Crystal, Space group, Case, Method, Result, experiment
La8Co2Si5, No. 1, -, r2SCAN meta-GGA, density 5.63 g/cm³; energy above competing phases 94 meV/atom; cohesive energy 4.81 eV/atom; states at Fermi level 0.54 per eV per atom, -
EuPt2Cd2, I4/mmm, -, r2SCAN meta-GGA, density 11.62 g/cm³; energy above competing phases 20 meV/atom; cohesive energy 3.81 eV/atom; states at Fermi level 0.65 per eV per atom, -
cesium nitrite (CsNO2), No. 44, spin polarisation off, r2SCAN+rVV10, density 3.03 g/cm³; cohesive energy 3.82 eV/atom, "CsNO2 (cubic, Pm-3m): density = 3.5 g/cm³"
AgCd2InSe4, No. 82, -, DFT (PBEsol), density 5.72 g/cm³, -
CsRbKTe3, No. 38, -, r2SCAN+rVV10, density 3.78 g/cm³; energy above competing phases 39 meV/atom; cohesive energy 2.68 eV/atom, -
AcRhPo, No. 216, -, r2SCAN+rVV10, density 10.44 g/cm³; cohesive energy 5.00 eV/atom; states at Fermi level 0.015 per eV per atom, -
BaSr(BH4)3Cl, Cmcm, -, r2SCAN meta-GGA, density 2.16 g/cm³; cohesive energy 3.51 eV/atom, -
NaPbNbTcO6, No. 8, -, r2SCAN meta-GGA, density 6.96 g/cm³; energy above competing phases 9 meV/atom; cohesive energy 5.48 eV/atom, -